DFT results

We ran CCSD(T)//ωB97X-D3(BJ) on the gas-phase silylation reaction ZrF4 + SiH4 → Zr(SiH3)F3 + HF (remark: not checked against measurements) and found that its enthalpy of reaction at 298 K is 223.8 kJ/mol.
We ran ωB97M-V//PBE0-D3(BJ) on the gas-phase reaction ZnMe(NHEt) → ZnHMe + HN=CHMe (remark: not checked against measurements) and found that its reaction enthalpy at 298 K is 99.0 kJ/mol, its ΔG (298 K, 1 bar) is 59 kJ/mol, its ΔG (500 K, 1 bar) is 29 kJ/mol and its ΔG (700 K, 1 bar) is -1 kJ/mol.
When the gas-phase reaction Al(dmap)(CH3)2 → Al(CH3N(CH3)CH2CH(CH2)O)(CH3) + CH4 (dmap: 1-dimethylamino-2-propoxide) is calculated with optB88-vdW//PBE0-D3(BJ) (remark: not checked against measurements), the reaction enthalpy at 298 K is 110.0 kJ/mol.
When the gas-phase reaction Al(CH2CHCH2)I2 → Al(CH2CHCH)I + HI is calculated with PBE0-D3(BJ) (remark: not checked against measurements), the reaction enthalpy at 298 K is 237.4 kJ/mol and the entropy of reaction at 298 K and 1 bar is 133 J/(mol K).
When the ligand redistribution SnCl2(g) + Zn(C2H5)2(g) → Sn(C2H5)Cl(g) + Zn(C2H5)Cl(g) is calculated with r²SCAN-D4//ωB97X-D3(BJ) (remark: not checked against measurements), the enthalpy of reaction at 298 K is -3.4 kJ/mol.
We ran ωB97M-V//PBE0-D3(BJ) on the gas-phase reaction Ti(OEt)4 + SiH4 → TiH(OEt)3 + SiH3(OEt) (remark: not checked against measurements) and found that its reaction enthalpy at 298 K is 56.7 kJ/mol, its ΔG (298 K, 1 bar) is 48 kJ/mol, its ΔG (500 K, 1 bar) is 39 kJ/mol and its ΔG (700 K, 1 bar) is 31 kJ/mol.
When WO2Cl2 + H2O → WO(OH)2Cl2 (addition, gas phase) is calculated with CCSD(T)//ωB97X-D3(BJ) (remark: not checked against measurements), the enthalpy of reaction at 298 K is -26.0 kJ/mol.
When the gas-phase reaction AlH2Br → AlH + HBr is calculated with ωB97M(2)//PBE0-D3(BJ) (remark: the same calculation in ωB97M-V missed its lab check), the reaction enthalpy at 298 K is 272.9 kJ/mol.
When the gas-phase reaction MgMe2 + H2O → MgMe(OH) + CH4 is calculated with PBE0-D3(BJ) (remark: not checked against measurements), the reaction enthalpy at 298 K is -130.9 kJ/mol and the entropy of reaction at 298 K and 1 bar is -4 J/(mol K).
We ran ωB97M(2)//PBE0-D3(BJ) on the gas-phase reaction Sc(vinyl)3 → ScH(vinyl)2 + C2H2 (remark: not checked against measurements) and found that its reaction enthalpy at 298 K is 193.4 kJ/mol.
We ran PBE0-D3(BJ) on the gas-phase reaction Rh(EtCp)(chd) → Rh(cyclo[CH2CHCHCHCHCH])(EtCp) + H (chd: 1,3-cyclohexadiene) (remark: not checked against measurements) and found that its reaction enthalpy at 298 K is 334.1 kJ/mol and its entropy of reaction at 298 K and 1 bar is 127 J/(mol K).
When the gas-phase reaction Ru(EtCp)2 → Ru(cyclo[C(CH2)CHCHCHCH])(EtCp) + CH3 is calculated with CCSD(T)//PBE0-D3(BJ) (remark: not checked against measurements), the reaction enthalpy at 298 K is 337.5 kJ/mol.
We ran PBE0-D3(BJ) on the gas-phase reaction ZnH(NHtBu) → Zn + tBuNH2 (remark: not checked against measurements) and found that its reaction enthalpy at 298 K is 1.1 kJ/mol and its entropy of reaction at 298 K and 1 bar is 107 J/(mol K).
We ran ωB97M-V//PBE0-D3(BJ) on the gas-phase reaction SiH2(NEt2)2 + H2O → SiH(NEt2)2(OH) + H2 and found that its reaction enthalpy at 298 K is -102.9 kJ/mol, its ΔG (298 K, 1 bar) is -93 kJ/mol, its ΔG (500 K, 1 bar) is -87 kJ/mol and its ΔG (700 K, 1 bar) is -82 kJ/mol.
We ran ωB97M-V//PBE0-D3(BJ) on the gas-phase reaction cyclo[CH(CH2CH3)CH2CH2CH2CH2] → cyclo[C(CH2CH3)CH2CH2CH2CH] + H2 (remark: not checked against measurements) and found that its reaction enthalpy at 298 K is 107.7 kJ/mol.
When the gas-phase reaction Al(dmap)I2 → Al(CH3NCH2CH(CH3)O)I2 + CH3 (dmap: 1-dimethylamino-2-propoxide) is calculated with CCSD(T)//PBE0-D3(BJ) (remark: not checked against measurements), the reaction enthalpy at 298 K is 332.3 kJ/mol.
We ran r²SCAN-D4//PBE0-D3(BJ) on the gas-phase reaction AlH3(NMe3) → AlH(NMe3) + H2 (remark: not checked against measurements) and found that its reaction enthalpy at 298 K is 198.8 kJ/mol.
We ran PBE0-D3(BJ)//ωB97X-D3(BJ) on the gas-phase abstraction MoH2Cp2 + O → MoHCp2 + OH (remark: the same calculation in ωB97M-V missed its lab check on transition metals' reaction enthalpies) and found that its enthalpy of reaction at 298 K is -151.4 kJ/mol.
When the gas-phase reaction Ta(CH3O)5 → Ta(CH3O)3(HCHO) + CH3OH is calculated with PBE0-D3(BJ) (remark: not checked against measurements), the reaction enthalpy at 298 K is 180.1 kJ/mol and the entropy of reaction at 298 K and 1 bar is 160 J/(mol K).
We ran ωB97M(2)//PBE0-D3(BJ) on the gas-phase reaction Ti(iPr)(OMe)3 → TiH(OMe)3 + propene (remark: not checked against measurements) and found that its reaction enthalpy at 298 K is 112.2 kJ/mol.
We ran ωB97M-V//ωB97X-D3(BJ) (ωB97X-V for some structures) on the gas-phase reaction of Ru(C6H6) with H2 giving the oxidative-addition product RuH2(C6H6) (remark: this method missed its lab check on transition metals' reaction enthalpies) and found that its enthalpy of reaction at 298 K is -126.2 kJ/mol, its Gibbs free energy of the products relative to the reactants at 100 °C and 1 bar is -83.6 kJ/mol, its Gibbs free energy of the products relative to the reactants at 200 °C and 1 bar is -71.4 kJ/mol, its Gibbs free energy of the products relative to the reactants at 300 °C and 1 bar is -58.9 kJ/mol and its Gibbs free energy of the products relative to the reactants at 400 °C and 1 bar is -46.4 kJ/mol.
We ran PBE0-D3(BJ)//ωB97X-D3(BJ) on the gas-phase silylation SiCl4 + SiHCl3 → Si2Cl6 + HCl (remark: not checked against measurements) and found that its enthalpy of reaction at 298 K is 79.0 kJ/mol.
When the gas-phase reaction CH3C(CH3)O → CH3C(CH2)O + H is calculated with optB88-vdW//PBE0-D3(BJ) (remark: not checked against measurements), the reaction enthalpy at 298 K is 391.5 kJ/mol.
We ran PBE0-D3(BJ) on the gas-phase reaction ZnH(OiPr) → ZnH2 + Me2CO (remark: not checked against measurements) and found that its reaction enthalpy at 298 K is 96.1 kJ/mol and its entropy of reaction at 298 K and 1 bar is 147 J/(mol K).